r2SCAN predicts that NiLaGeH in P4/nmm has a magnetic moment of 0.0 μB/atom.
r2SCAN gives Nb₃N₅ in Cmcm a magnetic moment of 0.0 μB/atom.